DFT results

With r²SCAN, we obtain for Sr2PdAgIn4 [Amm2] an unscreened Drude ħω_p of 4.24 eV, a minimum unscreened plasma energy over polarizations of 3.95 eV, a lowest bulk plasmon energy of 11.06 eV, a plasmonic quality factor −ε1/ε2 at 633 nm of 0.06, a solar absorptivity of the opaque material of 39 % and a T_vis of a 10 nm film of 24 %.

With r²SCAN, we obtain for tetragonal ordered Mg0.5Zn0.5Ir2Ga [P4/mmm] an unscreened Drude ħω_p of 6.67 eV, a minimum unscreened plasma energy over polarizations of 6.53 eV, a lowest bulk plasmon energy of 19.98 eV, a solar absorptivity of the opaque material of 40 %, a T_vis of a 10 nm film of 33 % and a bandwidth of hyperbolic dispersion of 0.00 eV.

With r²SCAN, we obtain for tetragonal Au2Cu9Ge [P4/mmm] an unscreened Drude ħω_p of 7.55 eV, a minimum unscreened plasma energy over polarizations of 7.40 eV, a plasmonic quality factor −ε1/ε2 at 633 nm of 1.0, a solar absorptivity of the opaque material of 23 %, a T_vis of a 10 nm film of 32 % and a bandwidth of hyperbolic dispersion of 0.00 eV.

Calculations on orthorhombic AlIrY [Pnma] with r²SCAN yield an unscreened Drude ħω_p of 3.53 eV, a minimum unscreened plasma energy over polarizations of 2.08 eV, a lowest bulk plasmon energy of 15.35 eV, a plasmonic quality factor −ε1/ε2 at 633 nm of 0.11, a solar absorptivity of the opaque material of 42 % and a T_vis of a 10 nm film of 27 %.

With r²SCAN, we obtain for orthorhombic Nb14RhZn [Cmmm] an unscreened Drude ħω_p of 4.86 eV, a minimum unscreened plasma energy over polarizations of 4.12 eV, a lowest bulk plasmon energy of 11.79 eV, a plasmonic quality factor −ε1/ε2 at 633 nm of 0.38, a solar absorptivity of the opaque material of 31 % and a T_vis of a 10 nm film of 18 %.

With r²SCAN, we obtain for tetragonal Au2CuPt [P4/mmm] an unscreened Drude ħω_p of 6.87 eV, a minimum unscreened plasma energy over polarizations of 6.75 eV, a lowest bulk plasmon energy of 22.00 eV, a plasmonic quality factor −ε1/ε2 at 633 nm of 0.49, a solar absorptivity of the opaque material of 33 % and a T_vis of a 10 nm film of 27 %.

Calculations on cubic AlSbV6 [Pm-3] with r²SCAN yield an unscreened Drude ħω_p of 2.86 eV, a lowest bulk plasmon energy of 19.83 eV, a plasmonic quality factor −ε1/ε2 at 633 nm of 0.03, a solar absorptivity of the opaque material of 38 %, a T_vis of a 10 nm film of 16 % and an avg. Im ε_inter for λ from 800 to 2500 nm of 48.

With r²SCAN, we obtain for tetragonal Al2AuPtSr [P4/nmm] an unscreened Drude ħω_p of 4.82 eV, a minimum unscreened plasma energy over polarizations of 3.74 eV, a lowest bulk plasmon energy of 11.83 eV, a plasmonic quality factor −ε1/ε2 at 633 nm of 1.1, a solar absorptivity of the opaque material of 28 % and a T_vis of a 10 nm film of 33 %.

Calculations on orthorhombic Au2Ca7Pd2 [Imm2] with r²SCAN yield an unscreened Drude ħω_p of 3.05 eV, a minimum unscreened plasma energy over polarizations of 2.86 eV, a lowest bulk plasmon energy of 8.90 eV, a plasmonic quality factor −ε1/ε2 at 633 nm of 1.2, a solar absorptivity of the opaque material of 35 % and a T_vis of a 10 nm film of 48 %.

Calculations on orthorhombic CaPdSr2 [Cmcm] with r²SCAN yield an unscreened Drude ħω_p of 2.29 eV, a minimum unscreened plasma energy over polarizations of 1.81 eV, a lowest bulk plasmon energy of 5.65 eV, a plasmonic quality factor −ε1/ε2 at 633 nm of 1.1, a solar absorptivity of the opaque material of 36 % and a T_vis of a 10 nm film of 55 %.

Calculations on hexagonal AuGeSr [P63/mmc] with r²SCAN yield an unscreened Drude ħω_p of 4.53 eV, a minimum unscreened plasma energy over polarizations of 2.13 eV, a lowest bulk plasmon energy of 3.18 eV, a spectral width of the transmission window above the plasmon of 0.00 eV, a plasmonic quality factor −ε1/ε2 at 633 nm of 0.46 and a solar absorptivity of the opaque material of 48 %.

Calculations on orthorhombic Ag6BaLa5 [Cmmm] with r²SCAN yield an unscreened Drude ħω_p of 4.13 eV, a minimum unscreened plasma energy over polarizations of 3.72 eV, a lowest bulk plasmon energy of 10.26 eV, a plasmonic quality factor −ε1/ε2 at 633 nm of 0.11, a solar absorptivity of the opaque material of 42 % and a T_vis of a 10 nm film of 37 %.

With r²SCAN, we obtain for tetragonal Ga2TaV2 [P4/mbm] an unscreened Drude ħω_p of 2.99 eV, a lowest bulk plasmon energy of 19.22 eV, a solar absorptivity of the opaque material of 45 %, a T_vis of a 10 nm film of 22 % and an avg. Im ε_inter for λ from 800 to 2500 nm of 34.

Calculations on Ta2VCr3 [R-3m] with r²SCAN yield an unscreened Drude ħω_p of 4.47 eV, a minimum unscreened plasma energy over polarizations of 4.33 eV, a lowest bulk plasmon energy of 11.40 eV, a solar absorptivity of the opaque material of 39 %, a T_vis of a 10 nm film of 8 % and a bandwidth of hyperbolic dispersion of 0.00 eV.

Calculations on Ca6Al2N [I4/mmm] with r²SCAN yield an unscreened Drude ħω_p of 3.47 eV, a minimum unscreened plasma energy over polarizations of 3.21 eV, a lowest bulk plasmon energy of 1.10 eV, a spectral width of the transmission window above the plasmon of 0.00 eV, a solar absorptivity of the opaque material of 54 % and a T_vis of a 10 nm film of 36 %.

With r²SCAN, we obtain for orthorhombic MgPd6Sc5 [Immm] an unscreened Drude ħω_p of 5.07 eV, a minimum unscreened plasma energy over polarizations of 4.72 eV, a lowest bulk plasmon energy of 10.53 eV, a plasmonic quality factor −ε1/ε2 at 633 nm of 0.93, a solar absorptivity of the opaque material of 35 % and a T_vis of a 10 nm film of 55 %.

With r²SCAN, we obtain for La6Mg23Te [Fm-3m] an unscreened Drude ħω_p of 1.84 eV, a lowest bulk plasmon energy of 10.84 eV, a plasmonic quality factor −ε1/ε2 at 633 nm of 0.64, a solar absorptivity of the opaque material of 34 %, a T_vis of a 10 nm film of 26 % and an avg. Im ε_inter for λ from 800 to 2500 nm of 53.

With r²SCAN, we obtain for orthorhombic Au2Ga2Mg3 [Cmmm] an unscreened Drude ħω_p of 7.82 eV, a minimum unscreened plasma energy over polarizations of 7.48 eV, a lowest bulk plasmon energy of 11.31 eV, a plasmonic quality factor −ε1/ε2 at 633 nm of 1.4, a solar absorptivity of the opaque material of 18 % and a T_vis of a 10 nm film of 23 %.

With r²SCAN, we obtain for rhombohedral GaRu4ScZr2 [R-3m] an unscreened Drude ħω_p of 4.07 eV, a minimum unscreened plasma energy over polarizations of 3.99 eV, a lowest bulk plasmon energy of 13.55 eV, a solar absorptivity of the opaque material of 46 %, a T_vis of a 10 nm film of 23 % and a bandwidth of hyperbolic dispersion of 0.00 eV.

Calculations on orthorhombic Pd6PtW [Amm2] with r²SCAN yield an unscreened Drude ħω_p of 3.09 eV, a minimum unscreened plasma energy over polarizations of 2.46 eV, a lowest bulk plasmon energy of 23.84 eV, a plasmonic quality factor −ε1/ε2 at 633 nm of 0.13, a solar absorptivity of the opaque material of 32 % and a T_vis of a 10 nm film of 14 %.

Calculations on In4Se3S2 [C2/m] with r²SCAN+rVV10 yield an unscreened Drude ħω_p of 3.79 eV, a minimum unscreened plasma energy over polarizations of 2.45 eV, a lowest bulk plasmon energy of 1.69 eV, a spectral width of the transmission window above the plasmon of 0.37 eV, a solar absorptivity of the opaque material of 59 % and a T_vis of a 10 nm film of 68 %.

Calculations on orthorhombic TaTi3 [Cmcm] with r²SCAN yield an unscreened Drude ħω_p of 4.27 eV, a minimum unscreened plasma energy over polarizations of 3.98 eV, a lowest bulk plasmon energy of 9.59 eV, a solar absorptivity of the opaque material of 40 %, a T_vis of a 10 nm film of 18 % and a bandwidth of hyperbolic dispersion of 0.00 eV.

With r²SCAN, we obtain for hexagonal Mn2Pt3Sr [P6/mmm] an unscreened Drude ħω_p of 3.71 eV, a minimum unscreened plasma energy over polarizations of 3.55 eV, a plasmonic quality factor −ε1/ε2 at 633 nm of 0.14, a solar absorptivity of the opaque material of 41 %, a T_vis of a 10 nm film of 24 % and a bandwidth of hyperbolic dispersion of 0.00 eV.

Calculations on tetragonal InMnRh2 [P4/mmm] with r²SCAN yield an unscreened Drude ħω_p of 4.58 eV, a minimum unscreened plasma energy over polarizations of 4.02 eV, a lowest bulk plasmon energy of 12.72 eV, a plasmonic quality factor −ε1/ε2 at 633 nm of 0.07, a solar absorptivity of the opaque material of 45 % and a T_vis of a 10 nm film of 27 %.

Calculations on tetragonal CrTiV4 [P4/mmm] with r²SCAN yield an unscreened Drude ħω_p of 3.76 eV, a minimum unscreened plasma energy over polarizations of 2.72 eV, a lowest bulk plasmon energy of 9.84 eV, a solar absorptivity of the opaque material of 41 %, a T_vis of a 10 nm film of 19 % and a bandwidth of hyperbolic dispersion of 0.00 eV.

Calculations on orthorhombic BiMg2Pd5 [Pbam] with r²SCAN yield an unscreened Drude ħω_p of 3.60 eV, a minimum unscreened plasma energy over polarizations of 3.18 eV, a plasmonic quality factor −ε1/ε2 at 633 nm of 0.47, a solar absorptivity of the opaque material of 35 %, a T_vis of a 10 nm film of 24 % and a bandwidth of hyperbolic dispersion of 0.00 eV.

Calculations on tetragonal GaIr4La2Sn3 [P-4m2] with r²SCAN yield an unscreened Drude ħω_p of 3.59 eV, a minimum unscreened plasma energy over polarizations of 2.53 eV, a lowest bulk plasmon energy of 14.19 eV, a solar absorptivity of the opaque material of 45 %, a T_vis of a 10 nm film of 27 % and a bandwidth of hyperbolic dispersion of 0.00 eV.

Calculations on monoclinic Au8Sn2Zn [C2/m] with r²SCAN yield an unscreened Drude ħω_p of 5.67 eV, a minimum unscreened plasma energy over polarizations of 4.86 eV, a plasmonic quality factor −ε1/ε2 at 633 nm of 1.3, a solar absorptivity of the opaque material of 24 %, a T_vis of a 10 nm film of 28 % and a bandwidth of hyperbolic dispersion of 0.00 eV.

Calculations on orthorhombic Sb [Cmce] with r²SCAN+rVV10 yield an unscreened Drude ħω_p of 1.70 eV, a minimum unscreened plasma energy over polarizations of 1.59 eV, a lowest bulk plasmon energy of 15.85 eV, a solar absorptivity of the opaque material of 46 %, a T_vis of a 10 nm film of 12 % and a bandwidth of hyperbolic dispersion of 0.00 eV.

With r²SCAN, we obtain for monoclinic Mg8SiSn2 [C2/m] an unscreened Drude ħω_p of 4.87 eV, a minimum unscreened plasma energy over polarizations of 3.52 eV, a lowest bulk plasmon energy of 12.49 eV, a solar absorptivity of the opaque material of 35 %, a T_vis of a 10 nm film of 19 % and a bandwidth of hyperbolic dispersion of 0.00 eV.

With r²SCAN, we obtain for rhombohedral BaGa4Ir2Rh [R-3m] an unscreened Drude ħω_p of 3.90 eV, a minimum unscreened plasma energy over polarizations of 2.05 eV, a lowest bulk plasmon energy of 12.90 eV, a solar absorptivity of the opaque material of 45 %, a T_vis of a 10 nm film of 28 % and a bandwidth of hyperbolic dispersion of 0.00 eV.

Calculations on tetragonal NiRhSi [P4/nmm] with r²SCAN yield an unscreened Drude ħω_p of 3.77 eV, a minimum unscreened plasma energy over polarizations of 3.65 eV, a lowest bulk plasmon energy of 20.41 eV, a solar absorptivity of the opaque material of 49 %, a T_vis of a 10 nm film of 28 % and a bandwidth of hyperbolic dispersion of 0.00 eV.